| compound | space group | functional | 3d orbital population per Ti atom (occupied states) | normalized first moment of the occupied Ti 3d projected density of states about EF [eV] | 3d orbital population per Co atom (occupied states) | normalized first moment of the occupied Co 3d projected density of states about EF [eV] | 5s orbital population per Sn atom (occupied states) | normalized first moment of the occupied Sn 5s projected density of states about EF [eV] |
|---|---|---|---|---|---|---|---|---|
| TiCoSn | Pnma, no. 62 | r²SCAN | 3.0 | -1.92 | 7.9 | -2.39 | 1.4 | -8.38 |